First-principles data

## orthorhombic ordered CsI₀.₅Br₀.₅ (space group Pmma, #51), superlattice, 2/2 stacking
PBEsol results
average bond length from Br to its 8 closest atoms: 3.750 angstrom